{"compound": "TiTaC2", "space_group": "P4/mmm", "system": "(110) surface, 8.8 Å film", "method": "DFT (LDA)", "theoretical bandgap [eV]": 0.00}
{"compound": "rhombohedral NbTaLi2O6", "space_group": "No. 146", "system": "neutral interstitial fluorine, simulation box of 40 atoms", "method": "DFT-PBE", "maximum host-atom displacement Δr_max [angstrom]": 0.360}
{"compound": "BeZnSTe", "space_group": "R3m", "system": "(11-20) surface, 5.9 Å film", "method": "PET-OMat-S+D3(BJ) (machine-learned potential)", "specific surface energy [J m-2]": 0.29}
{"compound": "L10 ZnNi", "space_group": "No. 123", "system": "(110) slab, film thickness 11.5 Å", "method": "PET-OMat-S (machine-learned potential)", "specific surface energy [J m-2]": 1.59}
{"compound": "trigonal Sn2TiZrS8", "space_group": "No. 156", "system": "gallium substituting for tin (site 2 of 2), sublattice concentration 1/6", "method": "HSEsol", "theoretical largest gap near EF [eV]": 0.426, "theoretical electronic gap between occupied and empty levels [eV]": 0.000}
{"compound": "rhombohedral Al4Cu2Ni", "space_group": "No. 160", "system": "(11-20) slab, film thickness 4.1 Å", "method": "DFT-PBE", "mean nearest-neighbour (NN) spacing [angstrom]": 2.537, "extent of the slab's atomic coordinates along the surface normal [angstrom]": 2.981, "minimum nearest-neighbour distance [angstrom]": 2.369}
{"compound": "cubic ordered Ba0.5Sr0.5", "space_group": "No. 221", "method": "PET-OMAD-S (machine-learned potential)", "atomic volume [Å³ per atom]": 55.3}
{"compound": "B3 magnesium oxide", "system": "(110) slab, film thickness 11.4 Å", "measured": "MgO (Fm-3m): mean surface energy 1.04 J/m² (powder, heat of solution)", "method": "MACE-MPA-0 (machine-learned potential)", "specific surface energy [J m-2]": 1.38}